Compound, Case, Functional, Remark, Result
rhombohedral MoS2, Ga_Mo, DD-RSH-CAM, this method missed its lab check, most positive stable charge 0.00 e
dipolar dissociation (DD) channel e⁻ + RhCl(PF3)2 → Cl⁻ + [Rh(PF3)2]⁺ + e⁻ (gas phase), -, B2GP-PLYP-D3(BJ)//ωB97X-D3(BJ), not checked against measurements, thermochemical threshold E_th(0 K) 7.75 eV
SiH(CH3)3 + AlCl3 → SiHCl(CH3)2 + Al(CH3)Cl2 (gas-phase ligand exchange), -, ωB97X-D3(BJ), -, "Δ‡S at 298 K and 1 bar (singlet PES, referenced to separated reactants) -166.1 J/(mol K); change in zero-point energy on going from the free reactants to the singlet transition state 3.6 kJ mol⁻¹"
bare Mo(110), "MoCl5 adsorbed on a full inhibitor layer of (dimethylamino)trimethylsilane (bound by SiMe3(NMe2) → SiC5H14N* + ½ H2; 2.0 per nm²), 1.54 nm² cell", transition-state theory on r²SCAN+rVV10, "not checked against measurements; the inhibitors move aside, over an unknown barrier; with estimated vibrations", "Arrhenius activation energy of molecular desorption at 400 °C 3.74 eV; log₁₀ of the Arrhenius prefactor for desorption of the intact molecule, in s⁻¹, at 400 °C 18.1; decadic logarithm of the molecular desorption rate constant in s⁻¹ at 250 °C -18.0; decadic logarithm of the molecular desorption rate constant in s⁻¹ at 400 °C -10.0; decadic logarithm of the molecular desorption rate constant in s⁻¹ at 550 °C -4.9"